Simulation summary

r2SCAN ΔSCF on r2SCAN+rVV10 geometries gives a surface Hf atom (bonded to 6 O, and to Cl of the adsorbate; 1.4 Å below the adsorbate-free surface's top heavy atom) beside intact adsorbed SiMe3Cl on bare (-111) surface of monoclinic HfO2 (areal coverage of 0.76 per square nanometer) (remark: its lab check passed, but had no case like this; its calibration, in a metal, may not carry over; at best metastable, as a reacted form is lower; less sure for a transition metal in a compound) a Hf 4f7/2 core-electron binding energy (CEBE) from the adsorbate-free substrate's vacuum level on a scale anchored to one measured line of 21.74 eV.